[PBE] tetragonal zirconium germanate (ZrGeO4) [P-4m2, #115]: calculated density = 5.740 g/cc, average nearest-neighbor distance = 1.959 angstrom, lattice parameter a = 3.463 angstrom, unit cell dimension c = 5.497 angstrom, avg. NN distance at the Ge site (4 neighbors) = 1.930 angstrom